Crystal	System	Theory	Remark	Relative energy (bulk R$\bar{3}$c corundum plus free H$_2$O at 0 K taken as zero) [meV per cation]
freestanding (11$\bar{2}$0)-oriented α-Al$_2$O$_3$ (corundum structure, R$\bar{3}$c) film 6 cation layers thick	indexed on a 4.8 × 4.8 × 13.0 Å cell, with 2 H2O taken up on each face per 36 Å² cell	PBEsol on r²SCAN+rVV10 geometries	not checked against measurements	74.7